r2SCAN + SOC run on GaSrAs [Pnma, #62], hole-type charge carriers (remark: The undoped crystal's own electrons and holes change the coefficient by 10 μV/K or more up to 10²⁰ per cm³ at 300 K, up to 10²⁰ at 600 K and up to 10²⁰ at 900 K, and the second set's often at heavier doping and lower temperature too. Those values hang on the overlap, and on giving electrons and holes the same relaxation time. r2SCAN can close a real gap. HSE06 gives these bands no gap) finished: Seebeck coefficient at 900 K (doping 1e+18 per cm³) = 7 μV/K, Seebeck coefficient at 900 K (doping 1e+19 per cm³) = 10 μV/K, Seebeck coefficient at 900 K (doping 1e+20 per cm³) = 37 μV/K, Seebeck coefficient at 900 K (doping 1e+21 per cm³) = 43 μV/K
HSE06 + SOC run on tetragonal AuCsBr3 perovskite [I4/mmm, #139], hole-type charge carriers finished: Seebeck coefficient at 900 K (doping 1e+18 per cm³) = 178 μV/K, Seebeck coefficient at 900 K (doping 1e+19 per cm³) = 396 μV/K, Seebeck coefficient at 900 K (doping 1e+20 per cm³) = 228 μV/K, Seebeck coefficient at 900 K (doping 1e+21 per cm³) = 78 μV/K